First-principles data

## amorphous HfO2 surface at a coverage of 6.7 OH per nm², surface O atom (bonded to 2 Hf, and to Ga of the adsorbate; 1.7 Å below the adsorbate-free surface's top heavy atom) beside intact adsorbed GaCl3, adsorbed at a surface density of 0.84 × 10¹⁴ per cm²
r²SCAN on r²SCAN+rVV10 geometries results
remark: one small patch, and a learned potential made the glass; a bond of the surface opens
Bader charge of O (ground state): -1.31 e
Bader charge of O (with the core hole, counting its charge): -0.79 e

## H2O2 adsorbed on low-cristobalite SiO2(101) with a surface F density of 4.9 nm⁻², molecular adsorption, coverage 0.61 nm⁻²
ωB97M-V//r²SCAN+rVV10 results
remark: not checked against measurements
adsorption energy (negative if bound): -0.39 eV